Simulation summary

HSE06 gives Sn4SSeTe2 [#6] ((001) in-plane biaxial strain of +1.6%) a calculated band gap of 0.91 eV.
GGA-PBEsol predicts that RbHg2AsSe [I-4m2] has a calculated band gap of 0.00 eV.
PBE+D4 gives ordered In0.8Ga0.2Bi [#160] ((0001) in-plane biaxial strain of +0.75%) a calculated band gap of 0.00 eV.
LDA gives ordered AlSb0.5As0.5 [#115] (ordered P222 structure) a calculated band gap of 0.67 eV.
HSE06 gives Cu4In3GaO8 [P2/m] (+3% uniaxial strain along [100]) a calculated band gap of 1.72 eV.
r²SCAN predicts that ScGaO3 [#62] (+1.5% uniaxial deformation along [001]) has a calculated band gap of 4.67 eV.
r2SCAN+rVV10 predicts that WPCl [P-6m2] has a calculated band gap of 0.00 eV.
HSE06@PBE gives NaCs3BrICl2 [#123] a calculated band gap of 4.55 eV.